Computed values

ordered Hf₀.₅Zr₀.₅NBr, sheet; HSE06 (remark: doubtful); electron affinity: 4.0 eV
GeS, sheet, +1.5% biaxial strain in its plane; r2SCAN; electron affinity: 3.2 eV
CaI₂ (calcium diiodide), sheet; PBE; electron affinity: 2.8 eV
Bi₂Te₂Se, sheet; PBE+D3(BJ) (remark: doubtful); electron affinity: 4.3 eV